First-principles data

CdSiN2 [I-42d, no. 122] was studied in SOGGA, where its lowest optical phonon at the zone centre (negative if imaginary) equals 124.6 cm⁻¹, its mean electronic relative permittivity equals 5.846, its long-wavelength refractive index (mean over directions) equals 2.418 and its birefringence (extraordinary less ordinary index) equals -0.067.

Ca3AlO [Pm-3m, no. 221] was studied in DFT (PBEsol), where its lowest optical phonon at the zone centre (negative if imaginary) equals 147.6 cm⁻¹.

BaIr2As2 [I4/mmm, no. 139] was studied in DFT (PBEsol), where its lowest optical phonon at the zone centre (negative if imaginary) equals 78.98 cm⁻¹, its resistivity from phonons at 300 K (in the basal plane) equals 53.08 μΩ cm, its resistivity from phonons at 300 K (along c) equals 41.46 μΩ cm, its electron-phonon coupling constant λ equals 0.665 and its electrons' mean free path at 300 K equals 3.263 nm.

Mg4PdAl [I422, no. 97] was studied in r2SCAN meta-GGA, where its lowest optical phonon at the zone centre (negative if imaginary) equals 114.9 cm⁻¹.